r2SCAN+rVV10 gives HfO2 (polar orthorhombic, Pca2_1) co-doped with La on 3.12% and Gd on 3.12% of cation sites, with charge-compensating vacancies on 1.56% of the O sublattice (stress-free, one Hf30LaGdO63 SQS, monodomain, 1 = long axis, 3 = polarization direction with fluorite as the nonpolar reference) (remark: not checked against measurements) a piezoelectric modulus e33 of -1.52 C/m2, a piezoelectric modulus e31 of -1.46 C/m2, a piezoelectric modulus e32 of -1.60 C/m2, a piezoelectric modulus e15 of -0.22 C/m2 and a piezoelectric modulus e24 of 0.58 C/m2.

r2SCAN-D4//ωB97X-D3(BJ) predicts that the gas-phase protolysis WCl6 + CH3OH → W(CH3O)Cl5 + HCl (remark: the same calculation in ωB97M-V missed its lab check on transition metals' reaction enthalpies) has a reaction enthalpy ΔH_r (298 K) of -59.7 kJ mol⁻¹.

ωB97X-D3(BJ) predicts that the post-reaction complex for the gas-phase ligand metathesis Rh(CH2CHCH2)3 + AlI3 → Rh(CH2CHCH2)2I + Al(CH2CHCH2)I2 (spin singlet) has a Rh-C bond length (bond that breaks during the reaction) of 5.18 Å, a Mayer bond order for the rhodium–carbon bond that undergoes cleavage in the reaction of 0.00, an Al-I bond length (bond that breaks during the reaction) of 2.58 Å, a Mayer bond order for the aluminum–iodine bond that undergoes cleavage in the reaction of 0.72, a Rh–I distance (bond formed in the reaction) of 2.74 Å and a Rh-I MBO (bond formed on reaction) of 0.54.

hybrid DFT (HSE06) predicts that Br incorporated on the O sublattice in α-Al2O3 (R-3c, No. 167) (chemical potentials referenced to the elemental phases) (remark: a lower state may be missing; not checked against measurements) has a defect formation energy with E_F halfway between the VBM and CBM of 8.88 eV, a most stable charge state with the Fermi level at midgap of 1 e, a formation energy E_f of the defect with charge +3 for a Fermi level at the top of the valence band of 3.89 eV and a formation energy E_f of the defect with charge +1 for a Fermi level at the top of the valence band of 4.83 eV.

rev-vdW-DF2 gives adsorbed SiH3 on the (111) surface of nickel (slab cell with a surface area of 0.85 nm²) a WF at 1.2 per nm² of 4.95 eV, a Δq_Bader per adsorbate (mean, negative for electron gain) at 1.2 nm⁻² of 0.24 e, a WF at 2.4 per nm² of 4.66 eV, a Δq_Bader per adsorbate (mean, negative for electron gain) at 2.4 nm⁻² of 0.23 e, a WF at 3.5 per nm² of 4.42 eV and a Δq_Bader per adsorbate (mean, negative for electron gain) at 3.5 nm⁻² of 0.23 e.

HSE06 + Boltzmann transport with a constant relaxation time predicts that Ti3Rh5 (Pbam, No. 55) (geometry optimized at the r²SCAN level, axis convention c < a < b) (remark: the same calculation in r2SCAN missed its lab check on Hall coefficients for a constant mean free path) has an ordinary R_H at 295 K (H ∥ a, low-field limit, negative if electron-like) of 4.60 ×10⁻¹⁰ m³/C, an ordinary low-field Hall coefficient R_H for B ∥ b at 295 K (negative for electrons) of 1.92 ×10⁻¹⁰ m³/C, a 295 K low-field ordinary Hall coefficient (B along c, electrons negative, holes positive) of 7.02 ×10⁻¹⁰ m³/C and a low-field ordinary Hall constant at 295 K, averaged over field directions (positive if hole-like) of 4.51 ×10⁻¹⁰ m³/C.

DFT (r2SCAN) predicts that interstitial Pb in amorphous Al2O3 (charge state q = +1, lowest-energy site per supercell, averaged over supercells) (remark: this method missed its lab check; a learned potential made the glass) has a nearest-neighbour distance from Pb of 2.40 Å.

ωB97M-V//ωB97X-D3(BJ) predicts that the gas-phase dissociative electron attachment e⁻ + Te(tBu)F → TeF + tBu⁻ (remark: not checked against measurements) has a minimum energy thermochemically required for the reaction at 0 K of 2.23 eV.

r2SCAN+rVV10 on rescaled rev-vdW-DF2 geometries gives Al in place of one Ni atom 1.7 Å below the Ni/Si-terminated NiSi(111) surface (axes b < a < c) (remark: the same calculation in rev-vdW-DF2 missed its lab check on pure metals; metastable, as a structure with a displaced host atom lies lower) an Al_Ni defect formation energy (μ_Al from solid Al, μ_Ni from ferromagnetic bulk Ni) of 1.59 eV and a segregation energy relative to the equivalent site 4.0 Å below the surface (negative if this site is favored) of -0.44 eV.

r2SCAN on r2SCAN+rVV10 geometries predicts that a surface Si atom (bonded to H and 3 Si, and to Al of the adsorbate; 0.4 Å below the adsorbate-free surface's top heavy atom) beside intact adsorbed AlHMe2 on clean Si(100)-p(2×2) with buckled dimers (coverage 0.85 × 10¹⁴ cm⁻²) (remark: at best metastable, as a reacted form is lower) has a Q_Bader of Si (ground state) of 0.26 e and a Q_Bader of Si (final state, incl. core-hole charge) of -0.63 e.

CCSD(T)//PBE0-D3(BJ) predicts that the gas-phase reaction SnCl3(OSiH3) → SnCl3 + OSiH3 (remark: not checked against measurements) has a DH_298 (bond dissociation enthalpy) of 383.2 kJ mol⁻¹.

ωB97M-V/C-PCM//B3LYP-D4 gives the aqueous cleavage of the Si-O bond of Si(CH3)(OH)2-OSi(OH)3 (a cluster model of a low-k organosilicate) by OH⁻ (3 further explicit waters, etchant at 1 mol/L, associative path) (remark: this method missed its lab check) a ΔG‡ at 25 °C (maximum rise in G from the reactants or any prior minimum) of 61.3 kJ mol⁻¹ and a log10 k (Eyring, per bond, k in s⁻¹, 25 °C, 1 M etchant) of 2.0.